{"compound": "rhombohedral Cr₂Se₃ (chromium sesquiselenide)", "space_group": "No. 167", "method": "r²SCAN+rVV10", "largest principal effective mass of holes [m_0]": 0.45, "splitting between the top two valence bands at the VBM [eV]": 0.52, "smallest splitting between the lowest and next conduction bands near the conduction band minimum [eV]": 0.09, "minimum splitting between the top two valence bands near the VBM [eV]": 0.44}